| Compound | Space group | System | Theory | Remark | E_surf [J/m²] | measured |
|---|---|---|---|---|---|---|
| (02-21)-oriented ordered PbZr0.5Ti0.5O3 surface | R3m | - | r2SCAN meta-GGA | - | 1.03 | - |
| (100)-oriented diamond-cubic Ge surface | - | - | r2SCAN meta-GGA | - | 1.10 | Ge (Fd-3m): surface energy 1.06 J/m² ({111} implied) |
| Mg2HgZnSb4 | Pc | (010) surface | r2SCAN meta-GGA | - | 0.34 | - |
| (01-12)-oriented Ba2LaAs2Cl surface | P-3m1 | - | GGA-PBEsol | - | 0.41 | - |
| (110)-oriented (NO)F·3HF surface | Cc | - | r2SCAN+rVV10 | - | 0.26 | - |
| (113)-oriented Fe8Co3Au surface | P4/mmm | - | r2SCAN meta-GGA | - | 2.31 | - |
| (0001)-oriented CaInO2 surface | R-3m | - | r2SCAN meta-GGA | perhaps lowered by a distortion | 0.16 | - |
| (110)-oriented RbKPdP2 surface | Cmc2_1 | - | r2SCAN+rVV10 | - | 0.52 | - |
| (201)-oriented Rb2Sn2O3 surface | I2_13 | - | r2SCAN meta-GGA | - | 0.51 | - |
| (113)-oriented BaIn2Se4 surface | Fddd | - | r2SCAN meta-GGA | - | 0.41 | - |
| CaV2O6 | C2/m | (10-1) surface | r2SCAN meta-GGA | - | 0.55 | - |
| (011)-oriented Rb4Ba3Bi(CO3)4SeF3 surface | Pmm2 | - | r2SCAN+rVV10 | may be polar | 0.44 | - |
| (311)-oriented YMnCu4 surface | F-43m | - | r2SCAN meta-GGA | - | 1.51 | - |
| (01-12)-oriented AgBiO2 surface | R-3m | - | r2SCAN+rVV10 | - | 0.08 | - |
| (01-18)-oriented V5Ga2C3 surface | R-3m | - | r2SCAN meta-GGA | - | 2.31 | - |
| (100)-oriented BiSn4PTe4 surface | Pnma | - | r2SCAN meta-GGA | - | 0.12 | - |
| (310)-oriented ZnSc8Hf4Zr2N15 surface | I4/m | - | r2SCAN meta-GGA | - | 1.47 | - |
| (0001)-oriented Li2InO surface | P-3m1 | - | r2SCAN meta-GGA | - | 0.14 | - |
| GeSi7O16 | P3121 | (10-11) surface | r2SCAN meta-GGA | may be polar | 2.15 | - |
| (110)-oriented MgIn3N4 surface | P-43m | - | r2SCAN meta-GGA | - | 1.45 | - |
| (100)-oriented CaTa3ON5 surface | P1 | - | r2SCAN meta-GGA | may be polar | 1.71 | - |
| (0001)-oriented ordered AgAuGa0.4Al6.6N7 surface | P3m1 | - | r2SCAN meta-GGA | - | 0.86 | - |
| Ra2TiO4 | P21/c | (001) surface | r2SCAN meta-GGA | - | 0.62 | - |
| (011)-oriented V2BeSi3 surface | C222_1 | - | r2SCAN meta-GGA | - | 2.39 | - |
| (1-20)-oriented Cd2ZnAlSi2As5Se surface | P1 | - | r2SCAN meta-GGA | - | 0.56 | - |
| (210)-oriented In4Ge4O13F surface | F-43m | - | r2SCAN+rVV10 | - | 1.16 | - |
| (111)-oriented GeBr2 surface | P4_2/mnm | - | r2SCAN meta-GGA | - | 0.05 | - |
| (114)-oriented PtSc6N4 surface | I4/mmm | - | r2SCAN meta-GGA | - | 1.42 | - |
| (103)-oriented Lu3GeS2 surface | Immm | - | r2SCAN meta-GGA | - | 0.77 | - |
| Mg3GeBr3 | Pm-3m | (210) surface | GGA-PBEsol | perhaps lowered by a distortion | 0.17 | - |
| (001)-oriented Cu2Ga4Te7 surface | C2 | - | r2SCAN+rVV10 | - | 0.44 | - |
| (112)-oriented Sr2MgTeO6 surface | C2/m | - | r2SCAN meta-GGA | - | 1.36 | - |